Calculated properties

1. A-type lanthanum(III) oxide, (Al_La–Sr_La) defect complex, charge 0, spin 1/2, about C1 symmetry, nucleus: La with 7 O at 2.33 to 2.70 Å, 2.63 Å from the atom with the most spin: r²SCAN on HSE06 geometries (remark: a lower, rearranged state exists; the isotropic part lacks core polarization) ¹³⁹La isotropic hyperfine coupling constant 15.1 MHz, b(¹³⁹La) (A∥ = a_iso + 2b) 27.7 MHz
2. ZrSiO4 (I41/amd), F on O's site next to La on Zr's site, charge +1, spin 1/2, about C1 symmetry, nucleus: La with 7 O at 2.25 to 2.46 Å and 1 F at 2.41 Å, part of the defect, 4.87 Å from the atom with the most spin: DD-PBE0 on HSE06 geometries (remark: the defect's images may have set the spin's place; the isotropic part lacks core polarization) ¹³⁹La isotropic hyperfine coupling constant 10.9 MHz, b(¹³⁹La) (A∥ = a_iso + 2b) 6.66 MHz